Simulation summary

Nb2Rh5Pt5 (space group C2/m), (100) surface, 5.2 Å film by HISS (remark: doubtful: it includes the strain energy of another functional's geometry) → surface energy σ 2.39 J m⁻²
(110) tetragonal Ca-Mg-Y compound CaMgY2 surface (space group P4/mmm, No. 123), 7.9-Å-thick slab by HSE06 (remark: doubtful: it includes the strain energy of another functional's geometry) → surface energy σ 0.84 J m⁻²
(010) monoclinic ordered Hf0.5Zr0.25Ti0.25N surface (space group C2/m, No. 12), 4.7-Å-thick slab by r²SCAN → surface energy σ 3.04 J m⁻²
BaAl2Ge2 (space group I4/mmm), (101) surface, 16.1 Å film by SevenNet-l3i5 (machine-learned potential) → surface energy σ 0.48 J m⁻²
monoclinic hafnium tantalum carbide (Hf5TaC6) (space group C2/m, No. 12), (010) surface plane, 9.7-Å-thick slab by PET-OMAD-S (machine-learned potential) → surface energy σ 3.52 J m⁻²
tetragonal calcium iridium cobalt silicide (CaIrCoSi2) (space group I-4m2, No. 119), (100) surface plane, 5.9-Å-thick slab by PBEsol → surface energy σ 1.99 J m⁻²
(010) monoclinic ordered Mg0.2Cd0.8Se0.2Te0.8 surface (space group Cm, No. 8), 4.5-Å-thick slab by r²SCAN → surface energy σ 0.26 J m⁻²
(10-10) rhombohedral ordered PbSnS1.5Se0.5 surface (space group R-3m, No. 166), 4.8-Å-thick slab by PBEsol → surface energy σ 0.30 J m⁻²
(110) cubic Au-Cu compound AuCu surface (space group Pm-3m, No. 221), 10.8-Å-thick slab by LDA (remark: doubtful: it includes the strain energy of another functional's geometry) → surface energy σ 1.43 J m⁻²
MgCdZnSe3 (space group P3m1), (11-20) surface, 8.3 Å film by HISS (remark: doubtful: it includes the strain energy of another functional's geometry) → surface energy σ 0.39 J m⁻²
(110) tetragonal Ir-Co-Ga compound IrCoGa2 surface (space group P4/mmm, No. 123), 4.2-Å-thick slab by HISS (remark: doubtful: it includes the strain energy of another functional's geometry) → surface energy σ 1.28 J m⁻²
orthorhombic chromium carbide (Cr3C) (space group Pnma, No. 62), (001) surface plane, 11.2-Å-thick slab by MACE-MPA-0 (machine-learned potential) → surface energy σ 3.28 J m⁻²
(110) tetragonal Y-Ni-Zn compound Y2NiZn surface (space group P4/mmm, No. 123), 4.8-Å-thick slab by PBEsol → surface energy σ 1.15 J m⁻²
Sc4AsS3 (space group I4/mmm), (100) surface, 5.2 Å film by HSE06 (remark: doubtful: it includes the strain energy of another functional's geometry) → surface energy σ 0.54 J m⁻²
(010) monoclinic ordered Hg0.5Zn0.5Se surface (space group Cm, No. 8), 8.3-Å-thick slab by r²SCAN → surface energy σ 0.27 J m⁻²
triclinic CuTa2O6 (copper(II) tantalate) (space group P-1, No. 2), (001) surface plane, 5.9-Å-thick slab by r2SCAN+SOC (remark: not the ground state; doubtful: it includes the strain energy of another functional's geometry) → surface energy σ 1.35 J m⁻²